DFT results

Crystal & Symmetry & Method & Result \\
\hline
Hf$_3$SiB$_4$ & No. 187 & r2SCAN & formation energy per atom -0.92 eV/atom \\
Fe2MnGa & P21/m & r2SCAN & bulk elastic modulus 136 GPa \\
BiGa$_2$O$_3$F$_3$ & No. 157 & r2SCAN+rVV10 & density ρ 6.55 g/cc; energy relative to competing phases 39 meV per atom; cohesive energy 4.54 eV/atom \\
Nb$_6$CuTe(312) & No. 200 & r2SCAN & surface formation energy 1.91 J/m^2 \\
Ti$_2$RuIr(311) & No. 123 & r2SCAN & WF 3.83 eV \\
PtHfS$_4$ & No. 164 & r2SCAN+rVV10 & formation energy per atom -1.13 eV/atom \\
TiNiRh$_2$(0001) & No. 194 & r2SCAN & WF 4.81 eV \\
Li$_2$Pd$_2$Cu & No. 139 & r2SCAN & net magnetic moment μ 0.00 μB per atom \\
Cu3AsS4 & I-42m & HSE06 & net magnetic moment μ 0.00 μB per atom \\
ordered Mg$_{0.5}$Cd$_{0.5}$Te & No. 122 & HSE06+D3 & net magnetic moment μ 0.00 μB per atom \\
CaY$_3$CuAu$_3$Si$_4$ & No. 63 & r2SCAN & V/N 20.4 Å³ per atom \\
LiFeO$_2$ & No. 12 & HSE06 & V/N 9.2 Å³ per atom \\
Li2Ba3 & R-3 & r2SCAN & V/N 50.5 Å³ per atom \\
Li$_2$Ba$_2$SrCaSi$_2$N$_6$ & No. 9 & r2SCAN+U ΔSCF, scaled to measurement & predicted lowest Ce³⁺ 4f → 5d excitation energy 1.47 eV \\
Hf$_7$O$_{13}$(CO$_3$) & No. 4 & r2SCAN & V/N 11.4 Å³ per atom \\
Cu$_7$Ag(013) & No. 47 & r2SCAN & surface formation energy 1.53 J/m^2 \\